| compound | system | functional | remark | IR intensity per cell from the dynamic dipole normal to the surface [km/mol] |
|---|---|---|---|---|
| OH-terminated α-cristobalite SiO₂(101) with 4.9 single Si-OH groups per nm² | band of the O-H stretch of weakly hydrogen-bonded OH bonded to Si (one mode per cell) at the reacting site before the step O-HfCl3* + H → O-HfCl2* + HCl (earlier: HfCl4 binds at O-H and loses Cl as HCl), cell covering 1.6 square nanometres | PBEsol | not checked against measurements | 140 |